DFT results

* β-trisilicon tetranitride (space group P6₃/m): rSCAN (remark: doubtful: it includes the strain energy of another functional's geometry) energy difference ΔE with respect to the P31c phase -3.34 meV/atom